P substituting for S (next to 3 Cd and 1 Mn) in Cd2MnS3 in P3m1 (1 in 12) was studied in r2SCAN meta-GGA (remark: not the ground state), where its total spin moment per cell equals 19 Bohr magnetons and its max. atomic spin moment ms equals 4.212 Bohr magnetons.

Within DFT (PBEsol), the neutral phosphorus vacancy (next to 3 Al and 1 Ga) in InGaAlP₃ in P3m1, No. 156 (periodic cell with 24 atoms) (remark: doubtful: the moment doesn't fit the electron count, so bands are partly filled on this k-mesh) is found to have a total spin moment per cell of 0.776 Bohr magnetons and a max. atomic spin moment ms of 0.042 Bohr magnetons.

Within DFT (PBE), indium on the silicon site in a sheet of silicon(IV) sulfide (1 in every 8 substituted) is found to have a total spin moment per cell of 1 Bohr magnetons and a max. atomic spin moment ms of 0.158 Bohr magnetons.

Within DFT (PBE), phosphorus on the oxygen site (site 1 of 6) in LaGd₃O₆ in Pm, No. 6 (1 in every 18 substituted) is found to have a total spin moment per cell of 64 Bohr magnetons and a max. atomic spin moment ms of 6.800 Bohr magnetons.

Germanium on the boron site in calcite lutetium orthoborate in R3̄c, No. 167 (1 in every 6 substituted) was studied in DFT (PBE), where its total spin moment per cell equals 0.999 Bohr magnetons.

Within DFT-LDA, phosphorus on the tin site in SnSi₃ in P3m1, No. 156 (1 in every 9 substituted) (remark: doubtful) is found to have a total spin moment per cell of 0.000 Bohr magnetons and a max. atomic spin moment ms of 0.000 Bohr magnetons.

Within PBEsol+D3, the neutral phosphorus vacancy (next to 3 B and 1 Ga) in GaBP₂ in R3m, No. 160 (periodic cell with 28 atoms) (remark: doubtful) is found to have a total spin moment per cell of 0.000 Bohr magnetons and a max. atomic spin moment ms of 0.000 Bohr magnetons.

Carbon on the nitrogen site in aluminium nitride (4.17% C-doped) was studied in DFT (PBEsol), where its total spin moment per cell equals 1 Bohr magnetons and its max. atomic spin moment ms equals 0.175 Bohr magnetons.

Sulfur on the iodine site (8-fold site) in Li₄PbSe₂I₂ in P4/mmm, No. 123 (1 in every 8 substituted) was studied in PBE+D3 (remark: doubtful: the moment doesn't fit the electron count, so bands are partly filled on this k-mesh), where its total spin moment per cell equals 0.647 Bohr magnetons and its max. atomic spin moment ms equals 0.029 Bohr magnetons.

Within DFT (PBE), lead on the indium site (site 2 of 2) in In₂Ga₃AlN₆ in P3m1, No. 156 (1 in every 8 substituted) (remark: doubtful) is found to have a total spin moment per cell of 0.125 Bohr magnetons and a max. atomic spin moment ms of 0.045 Bohr magnetons.

Within DFT (PBE), indium on the tin site (site 2 of 3) in SnSiC₂ in P3m1, No. 156 (1 in every 9 substituted) (remark: doubtful) is found to have a total spin moment per cell of 0.250 Bohr magnetons and a max. atomic spin moment ms of 0.025 Bohr magnetons.

Within r²SCAN+rVV10, oxygen on the nitrogen site (site 3 of 8) in ZrSi₂N₄ in Pm, No. 6 (6.25% O-doped) is found to have a total spin moment per cell of 1 Bohr magnetons and a max. atomic spin moment ms of 0.119 Bohr magnetons.

A neutral indium-on-arsenic antisite (6-fold site) in Ca₃In₂As₄ in Pnnm, No. 58 (periodic cell with 36 atoms) was studied in DFT (PBEsol) (remark: doubtful), where its total spin moment per cell equals 0.223 Bohr magnetons and its max. atomic spin moment ms equals 0.041 Bohr magnetons.

Within r2SCAN meta-GGA, Mn substituting for Cr in Mo3CrN4 in P-6m2 (1 in 4) (remark: doubtful) is found to have a total spin moment per cell of 5.468 Bohr magnetons.

A neutral copper-on-titanium antisite in TiCuAl in P3m1, No. 156 (periodic cell with 27 atoms) was studied in r2SCAN meta-GGA (remark: doubtful: the moment doesn't fit the electron count, so bands are partly filled on this k-mesh), where its total spin moment per cell equals 0.780 Bohr magnetons and its max. atomic spin moment ms equals 0.203 Bohr magnetons.

Within HSEsol, vanadium on the molybdenum site in β-moly disilicide in P6₂22, No. 180 (16.7% V-doped) (remark: doubtful) is found to have a total spin moment per cell of 0.979 Bohr magnetons.

Within DFT (PBEsol), the neutral aluminum vacancy in AlGa₃N₄ in P3m1, No. 156 (periodic cell with 32 atoms) (remark: doubtful: the moment doesn't fit the electron count, so bands are partly filled on this k-mesh) is found to have a total spin moment per cell of 2.832 Bohr magnetons and a max. atomic spin moment ms of 0.483 Bohr magnetons.

Within DFT (PBE), the neutral barium vacancy in Ba₂TiPbO₆ in P4mm, No. 99 (periodic cell with 30 atoms) is found to have a total spin moment per cell of 1.99 Bohr magnetons and a max. atomic spin moment ms of 0.176 Bohr magnetons.

Within DFT (PBE), the neutral indium vacancy in wolframite-type indium orthotantalate (periodic cell with 24 atoms) is found to have a total spin moment per cell of 3 Bohr magnetons and a max. atomic spin moment ms of 0.674 Bohr magnetons.

Within LAK, the neutral indium vacancy (site 1 of 2) in In₂GaAlN₄ in I4̄, No. 82 (+1.5% biaxial strain in the (001) plane, 32-atom supercell) is found to have a total spin moment per cell of 1 Bohr magnetons and a max. atomic spin moment ms of 0.189 Bohr magnetons.

Within DFT (PBE), germanium on the carbon site in CrHfCN in Cm, No. 8 (1 in every 8 substituted) is found to have a total spin moment per cell of 1.982 Bohr magnetons and a max. atomic spin moment ms of 1.938 Bohr magnetons.

Sulfur on the bromine site in Mg₄AsBr₃Cl₂ in P31m, No. 157 (1 in every 9 substituted) was studied in DFT (PBEsol), where its total spin moment per cell equals 0.998 Bohr magnetons and its max. atomic spin moment ms equals 0.269 Bohr magnetons.

Within DFT (PBEsol), the neutral gallium vacancy in ScGaN₂ in R3̄m, No. 166 (periodic cell with 28 atoms) (remark: doubtful) is found to have a total spin moment per cell of 0.440 Bohr magnetons and a max. atomic spin moment ms of 0.047 Bohr magnetons.

Within LAK, the neutral niobium vacancy in full-Heusler NbFe₂Al in Fm3̄m, No. 225 (periodic cell with 32 atoms) (remark: doubtful: the moment doesn't fit the electron count, so bands are partly filled on this k-mesh) is found to have a total spin moment per cell of 36.29 Bohr magnetons and a max. atomic spin moment ms of 2.818 Bohr magnetons.

A neutral H interstitial in zinc-blende SiGe in F-43m (54-atom cell) was studied in DFT (PBE) (remark: doubtful: the moment doesn't fit the electron count, so bands are partly filled on this k-mesh), where its total spin moment per cell equals 0.744 Bohr magnetons and its max. atomic spin moment ms equals 0.013 Bohr magnetons.

Within DFT (PBEsol), indium on the nickel site in ilmenite nickel titanium trioxide in R3̄, No. 148 (1 in every 8 substituted) (remark: not the ground state) is found to have a total spin moment per cell of 13 Bohr magnetons and a max. atomic spin moment ms of 1.430 Bohr magnetons.

Co substituting for Li (site 1 of 3) in Li4H3O3Br in P21/m (12.5% Co) was studied in AM05, where its total spin moment per cell equals 2 Bohr magnetons and its max. atomic spin moment ms equals 1.744 Bohr magnetons.

Within DFT (PBEsol), a neutral Al vacancy (site 3 of 3) in InAl3O6 in R3 (40-atom cell) is found to have a total spin moment per cell of 2.999 Bohr magnetons and a max. atomic spin moment ms of 0.301 Bohr magnetons.

Within optB88-vdW, P substituting for C in C in Fmmm (1 in 48) (remark: doubtful: the moment doesn't fit the electron count, so bands are partly filled on this k-mesh) is found to have a total spin moment per cell of 0.555 Bohr magnetons and a max. atomic spin moment ms of 0.049 Bohr magnetons.

Within DFT (PBEsol), lead on the aluminum site (site 3 of 4) in kyanite (Al₂SiO₅) in P1̄, No. 2 (1 in every 8 substituted) (remark: doubtful) is found to have a total spin moment per cell of 0.499 Bohr magnetons and a max. atomic spin moment ms of 0.152 Bohr magnetons.

Rhodium on the nickel site (8-fold site) in IrCo₂Ni₃Al₆ in Fmmm, No. 69 (1 in every 6 substituted) was studied in revTPSS (remark: doubtful), where its total spin moment per cell equals 3.229 Bohr magnetons and its max. atomic spin moment ms equals 0.811 Bohr magnetons.

Within PBE+U, cobalt on the iron site in CrFeO₃ in R3̄, No. 148 (1 in every 8 substituted) is found to have a total spin moment per cell of 15 Bohr magnetons and a max. atomic spin moment ms of 4.197 Bohr magnetons.